Simulation summary

[DFT (r2SCAN)] Mg-Hf-Ti-Ag compound MgHfTiAg (Cmm2): Debye temperature derived from elastic moduli = 308.4 K
[PET-MAD-S 1.6 (machine-learned potential)] Sn4Hg2Se3Te3 (Pm): Debye temperature derived from elastic moduli = 143.8 K
[PET-OMat-S (machine-learned potential)] CaPb4TeSe4 (I4/m): Debye temperature derived from elastic moduli = 188.7 K
[PET-OMat-S (machine-learned potential)] Ca6SeS5 (C2/m): Debye temperature derived from elastic moduli = 418.9 K
[SevenNet-l3i5 (machine-learned potential)] Zr-Ti-Pd compound ZrTiPd6 (P63/mmc): Debye temperature derived from elastic moduli = 294.2 K
[PET-OMAD-S (machine-learned potential)] Sn2SiSeS3 (Cm): Debye temperature derived from elastic moduli = 192.9 K
[hybrid DFT (HSE06)] Cs3Tl2GaO6 (cesium thallium gallium oxide) (C2/m): Debye temperature derived from elastic moduli = 228.6 K
[DFT (PBEsol)] Ba-Sr-Pt compound Ba3Sr2Pt (Immm): Debye temperature derived from elastic moduli = 123.0 K